[r2SCAN meta-GGA] monoclinic Ga2O3 (gallium(III) oxide) (C2/m), β-Ga2O3 structure, b < c < a, β = 104°, uniaxial compression along [010], all other stress components relaxed (remark: past the first instability in r2SCAN): ΔV/V0 at a compressive strain of 12% = -6.2 %, ΔV/V0 at a compressive strain of 14% = -7.2 %, ΔV/V0 at a compressive strain of 16% = -8.5 %, ΔV/V0 at a compressive strain of 18% = -9.7 %, ΔV/V0 at a compressive strain of 20% = -11.0 %, ΔV/V0 at a compressive strain of 22% = -12.3 %